Calculated properties

r²SCAN+rVV10 run on WMnPd14 in P4/mmm, neutral Mn-on-Pd antisite (site 1 of 5), 32-atom cell, from the pure elements finished: formation energy = -1.44 eV
DFT-LDA run on Mg2Cd4Y3Ag3 in Imm2 (remark: doubtful: it includes the strain energy of another functional's geometry) finished: energy of mixing from Mg2YAg and Cd2YAg in the F-43m structure = 2.395 meV/atom
HSE06 hybrid DFT run on triclinic Sc4Ta2B3C in P1 finished: volume = 15.8 Å³/atom
r²SCAN+SOC run on hexagonal Ba3Sr2Sb3 in P63/mcm, Y-for-Sr substitution (YSr), 1 out of 12 finished: density of states within about 0.4 eV of the Fermi level = 0.448 states/eV per atom
r2SCAN meta-GGA run on hexagonal BaMg6Ag4 in P-6m2, neutral Ag-on-Mg antisite (AgMg) (12-fold site), 33 atoms/cell finished: density of states within about 0.4 eV of the Fermi level = 0.501 states/eV per atom
DFT (PBEsol) run on hexagonal Ba4PdCuZn2 in P-6m2, Li-for-Zn substitution (LiZn) (next to 3 Pd), 1 out of 8 finished: density of states within about 0.4 eV of the Fermi level = 0.832 states/eV per atom
r2SCAN meta-GGA run on chalcopyrite CdSiP2, Ta-for-Cd substitution (TaCd), 1 out of 10 finished: substitution energy = 2.01 eV
HSE06 hybrid DFT run on rhombohedral Cs3Ag3P2 in R-3m, Cd-for-Ag substitution (CdAg), 1 out of 12 finished: calculated widest gap near the Fermi level = 1.931 eV, calculated gap between filled and empty levels = 0.000 eV
HSE06 hybrid DFT run on tetragonal ZrPd2Ag(110) surface in P4/mmm, 9.7 Å slab (remark: doubtful: it includes the strain energy of another functional's geometry) finished: surface energy = 1.34 J/m2
HSE06 hybrid DFT run on monoclinic AgOF(010) surface in C2/m, 4.8 Å slab finished: calculated band gap = 0.70 eV
r²SCAN+rVV10 run on orthorhombic NbRhNi2(001) surface in Pmmn, 4.6 Å slab finished: work function = 4.49 eV
revPBE0 run on Na3VO3S in R3c, Nb substituting for V, 1 in 4 finished: calculated widest gap near the Fermi level = 5.196 eV, calculated gap between filled and empty levels = 5.196 eV